the gas-phase oxidative addition Co(CO)2(NO) + SiH2Cl2 → CoH(SiHCl2)(CO)2(NO) by PW6B95-D3(BJ)//ωB97X-D3(BJ) (remark: the same calculation in ωB97M-V missed its lab check on activation energies; the saddle lies below the product; spin-contaminated; part of the path wasn't followed, so the barrier may be higher) → singlet TS enthalpy at 298 K with respect to the isolated reactants -48.0 kJ/mol
metathesis reaction BCl$_3$ + BH$_3$ → BHCl$_2$ + BH$_2$Cl in the gas phase by PBE0-D3(BJ)//ωB97X-D3(BJ) (remark: not checked against measurements) → 298 K enthalpy of the transition structure for elementary step 1 of 2 on the singlet PES relative to infinitely separated reactants -16.6 kJ/mol
gas-phase ligand exchange ScCp3 + Al(CH3)3 → Sc(CH3)Cp2 + Al(CH3)2Cp by r2SCAN-D4//ωB97X-D3(BJ) (remark: not checked against measurements) → 298 K enthalpy of the transition structure for elementary step 1 of 2 on the singlet PES relative to infinitely separated reactants -6.1 kJ/mol
gas-phase ligand-exchange reaction RhCl₃ + BH₃ → RhHCl₂ + BH₂Cl by r2SCAN-D4//ωB97X-D3(BJ) (remark: not checked against measurements; a ground state's spin is unsure; part of the path wasn't followed, so the barrier may be higher) → transition-state enthalpy at 298 K (relative to the separated reactants, triplet path) -91.5 kJ/mol
the gas-phase oxidative addition IrCl3 + H2 → IrH2Cl3 by CCSD(T)//ωB97X-D3(BJ) (remark: the same calculation in ωB97M-V missed its lab check on activation energies; DFT didn't confirm the whole path; strong spin-orbit coupling is left out; its basis overbinds saddles with such heavy atoms, so the barrier is probably too low) → 298 K enthalpy of the transition structure for elementary step 2 of 2 on the singlet PES relative to infinitely separated reactants -41.0 kJ/mol
metathesis reaction MoF$_6$ + Al(CH$_3$)$_2$Cl → MoClF$_5$ + Al(CH$_3$)$_2$F in the gas phase by r2SCAN-D4//ωB97X-D3(BJ) (remark: not checked against measurements) → 298 K enthalpy of the transition structure for elementary step 2 of 2 on the singlet PES relative to infinitely separated reactants 9.4 kJ/mol
the gas-phase ligand exchange Ni(CH2CHCH2)Cp + AlH3 → NiHCp + AlH2(CH2CHCH2) by r2SCAN-D4//ωB97X-D3(BJ) (remark: not checked against measurements; part of the path wasn't followed, so the barrier may be higher) → relative enthalpy of the triplet transition state for step 1 of 2 at 298 K (separated reactants = 0) -31.0 kJ/mol
the gas-phase oxidative addition Ru(CH2CHCH2)2 + H2 → RuH2(CH2CHCH2)2 by PBE0-D3(BJ)//ωB97X-D3(BJ) (remark: the same calculation in ωB97M-V missed its lab check on activation energies) → 298 K enthalpy of the transition structure for elementary step 2 of 2 on the singlet PES relative to infinitely separated reactants -70.9 kJ/mol